Simulation summary

DFT-r2SCAN predicts that CaMgCdN2 (#156) has an E_form of -0.55 eV per atom.

r2SCAN+rVV10 gives Cs3SbTe4 (#217) an atomic volume of 46.5 Å^3/atom.

r2SCAN+rVV10 gives ThSe2Cl2 (#12) a net magnetic moment μ of 0.00 μ_B/atom.

r2SCAN+rVV10 gives TlGeCl3 (#161) a ρ of 4.51 g cm⁻³ and an energy of cohesion of 3.14 eV per atom.